First-principles data

crystal	symmetry	theory	result
hexagonal YAu<sub>4</sub>Sn	P6/mmm	r2SCAN meta-GGA	density of states at the Fermi level with spin-orbit coupling 0.41 per eV per atom
MnPt5	C2/m	r2SCAN meta-GGA	density of states at the Fermi level with spin-orbit coupling 1.03 per eV per atom; atomization energy per atom with SOC 5.13 eV/atom
tetragonal Ca<sub>2</sub>Ir<sub>4</sub>GaSi<sub>3</sub>	P-4m2	r2SCAN meta-GGA	density of states at the Fermi level with spin-orbit coupling 0.39 per eV per atom
orthorhombic In<sub>7</sub>Sn<sub>5</sub>	Pmm2	r2SCAN meta-GGA	density of states at the Fermi level with spin-orbit coupling 0.48 per eV per atom
orthorhombic LaPtIn	Pnma	r2SCAN meta-GGA	density of states at the Fermi level with spin-orbit coupling 0.49 per eV per atom
rhombohedral Ra<sub>2</sub>AcIrO<sub>6</sub>	R-3	r2SCAN meta-GGA	density of states at the Fermi level with spin-orbit coupling 0.14 per eV per atom
monoclinic Sc<sub>4</sub>RuSb	P2<sub>1</sub>/m	r2SCAN meta-GGA	density of states at the Fermi level with spin-orbit coupling 0.57 per eV per atom
ScZr5Au6	Cm	r2SCAN meta-GGA	density of states at the Fermi level with spin-orbit coupling 0.60 per eV per atom
rhombohedral NiRu<sub>2</sub>PtAl<sub>4</sub>	R-3m	r2SCAN meta-GGA	density of states at the Fermi level with spin-orbit coupling 0.38 per eV per atom; atomization energy per atom with SOC 5.38 eV/atom
tetragonal ZnIn<sub>12</sub>Bi<sub>3</sub>	P4/mmm	r2SCAN meta-GGA	density of states at the Fermi level with spin-orbit coupling 0.45 per eV per atom
Hf6MnGe2	P-62m	r2SCAN meta-GGA	density of states at the Fermi level with spin-orbit coupling 0.56 per eV per atom
PdAg2Au3	P21/m	r2SCAN meta-GGA	density of states at the Fermi level with spin-orbit coupling 0.29 per eV per atom
orthorhombic Tb<sub>3</sub>Ir<sub>3</sub>Ga<sub>8</sub>	Immm	r2SCAN meta-GGA	density of states at the Fermi level with spin-orbit coupling 0.43 per eV per atom
CePuPBr2	P3m1	r²SCAN+rVV10	density of states at the Fermi level with spin-orbit coupling 0.69 per eV per atom
Ca3Au2Zn3	Cmcm	r2SCAN meta-GGA	density of states at the Fermi level with spin-orbit coupling 0.53 per eV per atom
Au8Zn2Ga	C2/m	r2SCAN meta-GGA	density of states at the Fermi level with spin-orbit coupling 0.26 per eV per atom
hexagonal Pd<sub>6</sub>Sn<sub>2</sub>Si	P-62m	r2SCAN meta-GGA	density of states at the Fermi level with spin-orbit coupling 0.20 per eV per atom
tetragonal LaIrSbO	P4/nmm	r2SCAN meta-GGA	density of states at the Fermi level with spin-orbit coupling 0.32 per eV per atom
B2 TiRe	-	r2SCAN meta-GGA	density of states at the Fermi level with spin-orbit coupling 0.68 per eV per atom
hexagonal VWIr<sub>6</sub>	P-6m2	r2SCAN meta-GGA	density of states at the Fermi level with spin-orbit coupling 0.47 per eV per atom; atomization energy per atom with SOC 6.78 eV/atom
hexagonal HfAu<sub>2</sub>Zn<sub>3</sub>	P6/mmm	r2SCAN meta-GGA	density of states at the Fermi level with spin-orbit coupling 0.32 per eV per atom
tetragonal Mg<sub>4</sub>MoPt<sub>15</sub>	P4/mmm	r2SCAN meta-GGA	density of states at the Fermi level with spin-orbit coupling 0.80 per eV per atom
tetragonal YbGa<sub>2</sub>Al<sub>2</sub>	I4/mmm	r2SCAN meta-GGA	density of states at the Fermi level with spin-orbit coupling 0.42 per eV per atom
orthorhombic TaRu<sub>2</sub>	Pnma	r2SCAN meta-GGA	density of states at the Fermi level with spin-orbit coupling 0.62 per eV per atom; atomization energy per atom with SOC 6.89 eV/atom